First-principles data

Ga4Al4N7Sb [Pm, monoclinic] by PBEsol -> average distance from the N site to its 4 nearest neighbors 1.964 Å
ordered NaCl0.5Br0.5 [R-3m, rhombohedral] by PBEsol -> theoretical VBM–CBM gap 4.0 eV
Au-Sn compound Au3Sn [P-6m2, hexagonal] by LDA -> lowest optical phonon frequency at Γ (imaginary shown as negative) 30.85 cm⁻¹
ordered Ba0.5Sr0.5PbO3 [P4/mmm, tetragonal] by SevenNet-0 (machine-learned potential) -> lowest optical phonon frequency at Γ (imaginary shown as negative) -97.28 cm⁻¹
NaZnHF2 [Pmmm, orthorhombic], at 5 gigapascals by GW (G0W0 from PBE) -> theoretical direct band gap 6.806 eV
strontium aluminum hafnium oxide (SrAl2HfO6) [P4/mmm, tetragonal] by PBEsol (remark: doubtful: it includes the strain energy of another functional's geometry) -> heat of formation -3.0 eV per atom
hcp Ta by RPBE -> DOS within ~0.2 eV of E_F 1.328 states/eV per atom, avg. Fermi velocity v_F 4.732 10⁵ m/s
ordered InP0.25As0.75 [I-42m, tetragonal] by PBE -> compression modulus 51 GPa